DFT results

Within DFT-LDA, CuAuSn (I4/mmm, no. 139) is found to have an enthalpy of formation of -0.1 eV per atom.